Compound & Symmetry & System & Theory & Result \\
\hline
L12 LaPd3 & Pm-3m & - & DFT (PBE) & DOS near E_F (about ±0.2 eV) 0.257 states/eV per atom; mean Fermi velocity ⟨v_F⟩ 7.260 10⁵ m/s \\
NaCl-type indium(II) telluride & - & -2% equibiaxial strain in (111) & DFT (PBEsol) & DOS near E_F (about ±0.2 eV) 0.441 states/eV per atom; mean Fermi velocity ⟨v_F⟩ 10.40 10⁵ m/s; Drude ħω_p (rms average over x, y and z) 6.955 eV; bare in-plane plasma frequency ω_p,ab 6.882 eV; Drude plasma energy ħω_p along the c axis 7.100 eV; direction-averaged ρλ 11.50 10⁻¹⁶ Ω m² \\